DFT results

[DFT-PBEsol] Mg₂CdZnO₄ [Pm], +2% biaxial strain in the (001) plane, other dimensions held: mean distance to the nearest neighbour = 2.017 Å, shortest distance from Mg to its first shell of neighbours = 1.955 Å, longest distance from Mg to its first shell of neighbours = 2.041 Å
[DFT-PBE] Hf3ZrO8 [Amm2], +1.6% uniaxial strain along [100], other dimensions held: mean electron mass = 0.86 m_e
[r2SCAN+rVV10] TiMoCo [Ima2], -1.2% biaxial strain in the (100) plane: theoretical band gap = 0.0 eV
[PBE+D3(BJ)] BiSbSe₃ [R3m]: lowest optical phonon at the zone centre (negative if imaginary) = 48.89 cm⁻¹
[revPBE] TiSn₃S₄Se₄, nanosheet (remark: doubtful): electron affinity = 5.7 eV
[PET-OMat-S (machine-learned potential)] Y₂Ni₁₂As₇ [P6̄], +1% biaxial strain in the (0001) plane: volume = 14 Å³/atom
[CHGNet 0.3.0 (machine-learned potential)] Th₂SbN₂ [I4/mmm], -2% biaxial strain in the (001) plane: energy relative to the unstrained cell = 7.475 meV/atom, mean in-plane stress, positive in tension = -2.559 GPa
[DFT-r2SCAN] WSSe, nanosheet: theoretical band gap = 1.8 eV
[PET-MAD-S 1.6 (machine-learned potential)] In2Al3As5 [C2], -1.5% biaxial strain in the (001) plane: volume = 24 Å³/atom
[PET-OMAD-S (machine-learned potential)] KSr2AsI2 [P-6m2]: volume = 37 Å³/atom
[DFT-PBEsol] KLuHf2Se6 [Amm2]: energy of formation = -1.2 eV/atom
[DFT (LDA)] lithium metathioborate (LiBS₂) [P3m1], +1% uniaxial strain along [0001]: mean electron mass = 0.39 m_e